Calculated properties

[r2SCAN+rVV10] fluorinated monoclinic HfO2(-111) surface (18.3 F/nm²), C atom (bonded to 3 H and C; one of 2 alike) of intact adsorbed acetone, coverage 0.76 per nm² (remark: the surface is metastable, as it has a lower form; a bond of the surface opens): min. C-H bond distance = 1.09 Å, max. C-H bond distance = 1.10 Å, bonded C–C distance = 1.48 Å, Δz above the uppermost heavy atom of the adsorbate-free surface = 1.4 Å
[r2SCAN+rVV10] bare, unpassivated (111) Cu2O, C atom (in C2H5Zn; bonded to 3 H and C, and to Cu of the surface) of reacted ZnEt2 (split into C2H5Zn (on Cu and O) and C2H5O (with O from the slab, with no bond to the surface)), coverage 0.81 per nm² (remark: another termination may be more stable; the surface is metastable, as it has a lower form; includes a rearrangement of the slab; other products may be lower): min. C-H bond distance = 1.09 Å, max. C-H bond distance = 1.12 Å, bonded C–C distance = 1.53 Å, C–Cu bond length to the surface = 2.24 Å, Δz above the uppermost heavy atom of the adsorbate-free surface = 1.6 Å